Calculated properties

r²SCAN predicts that CoFe3As8 (space group P2/m) has a calculated density of 7.50 g/cm³, an energy relative to competing phases of 1 meV per atom, a cohesion energy of 3.65 eV atom⁻¹ and a DOS(EF) of 0.11 per eV per atom. r²SCAN predicts that MgSrSbF (space group P4/nmm) has a calculated density of 4.46 g/cm³, an energy relative to competing phases of 24 meV per atom and a cohesion energy of 3.88 eV atom⁻¹.